Simulation summary

compound & case & theory & remark & intrinsic-atomic-orbital (IAO) charge of O (ground state) [e] \\
\hline
nitrided SiO2 on Si0.75Ge0.25(110) strained to Si & O atom (bonded to 2 Si at 1.62 to 1.66 Å with an angle of 135°; 0.2 Å into the amorphous SiO2 from the interface) in a stack & HSE06 hybrid DFT & one small model of the interface & -0.91 \\
Si(001)–SiO$_{2}$ interface model 3 & O atom (bonded to 2 Si at 1.60 Å with an angle of 162°; 3.2 Å from the defect's centre; 2.2 Å into the amorphous SiO2 from the interface) at a Si dangling bond (backed by three Si) with added F (charge 0; 0.1 Å into the Si from the interface) in a stack & HSE06 hybrid DFT & one small model of the interface & -0.92 \\
a-HfO$_{2}$-coated a-InGa$_{3}$Zn$_{2}$O$_{8}$ & O atom (bonded to 2 Ga at 1.87 to 1.96 Å and 1 In at 2.24 Å; 2.7 Å from the defect's centre; 2.5 Å into the amorphous InGa3Zn2O8 from the interface) at an O vacancy (charge 0; 2.5 Å into the amorphous InGa3Zn2O8 from the interface) in a stack & HSE06 hybrid DFT & one small model of the interface & -0.86 \\
monoclinic HfO$_{2}$(001) film on an amorphous SiO$_{2}$ substrate & O atom (bonded to 3 Hf at 2.07 to 2.10 Å; 2.8 Å from the defect's centre; 3.2 Å into the monoclinic HfO2 from the interface) at an O vacancy with added 2 H (charge 0; 1.2 Å into the monoclinic HfO2 from the interface) in a stack & HSE06 hybrid DFT & one small model of the interface & -0.75 \\
a-SiO$_{2}$-coated a-InGaZnO$_{4}$ (model structure 2) & O atom (bonded to 1 Si at 1.61 Å and 2 In at 2.17 to 2.22 Å; 0.5 Å into the amorphous InGaZnO4 from the interface) in a stack & HSE06 hybrid DFT & one small model of the interface & -0.89 \\
GeO$_{2}$ film on the Ge(111) substrate & O atom (bonded to 1 H at 0.97 Å and 1 Ge at 1.73 Å with an angle of 111°; 5.2 Å into the amorphous GeO2 from the interface) in a stack & HSE06 hybrid DFT & one small model of the interface & -0.80 \\
Al-doped HfO$_{2}$/SiO$_{2}$/Si(001) & O atom (bonded to 2 Si at 1.59 to 1.66 Å with an angle of 150°; 3.3 Å from the defect's centre; 1.0 Å into the amorphous SiO2 from the Si/SiO2 interface at the channel's upper face) at a Si dangling bond (backed by three Si) (charge -1; 0.3 Å into the Si from the Si/SiO2 interface at the channel's upper face) in a stack & HSE06 hybrid DFT & one small model of the interface & -0.90 \\
a-HfO$_{2}$-coated a-Al$_{2}$O$_{3}$ & O atom (bonded to 3 Hf at 2.05 to 2.19 Å; 5.0 Å from the defect's centre; 4.3 Å into the amorphous HfO2 from the interface) at an O vacancy (charge +2; 1.7 Å into the amorphous HfO2 from the interface) in a stack & HSE06 hybrid DFT & one small model of the interface; includes a wider rearrangement of the stack & -0.78 \\
amorphous Al2O3 on amorphous InGaZnO4 & O atom (bonded to 3 Al at 1.78 to 1.83 Å; 5.3 Å into the amorphous Al2O3 from the interface) in a stack & HSE06 hybrid DFT & one small model of the interface & -0.89 \\
a-HfO$_{2}$-coated a-InGaZnO$_{4}$ & O atom (bonded to 2 Zn at 1.85 to 1.87 Å and 1 In at 2.01 Å; 3.8 Å from the defect's centre; at the interface) at an O vacancy with added F (charge +1; 0.8 Å into the amorphous InGaZnO4 from the interface) in a stack & HSE06 hybrid DFT & one small model of the interface; includes a wider rearrangement of the stack; atoms move off their sites & -1.17 \\
Al$_{2}$O$_{3}$/SiO$_{2}$/(001) Si heterostructure & O atom (bonded to 2 Si at 1.61 to 1.64 Å with an angle of 128°; 1.7 Å into the amorphous SiO2 from the Si/SiO2 interface at the channel's lower face) in a stack & HSE06 hybrid DFT & one small model of the interface & -0.92 \\
Al$_{2}$O$_{3}$ film on the Ge(001) substrate & O atom (bonded to 2 Ge at 1.91 Å and 1 Al at 1.91 Å; 0.5 Å into the amorphous Al2O3 from the interface) in a stack & HSE06 hybrid DFT & one small model of the interface & -0.76 \\